{"formula": "YBiO2Se", "sg": "Cmcm, no. 63", "xc": "mBEEF", "atomic volume [A^3/atom]": 18}
{"formula": "WMoSn", "sg": "I4/mmm", "case": "+1% biaxial strain in the (001) plane, other dimensions held", "xc": "GGA-PBEsol", "DOS near EF (about ±0.2 eV) [states/eV per atom]": 0.360, "strain energy [meV/atom]": 4.747, "mean in-plane normal stress in the tension-positive convention [GPa]": 3.936}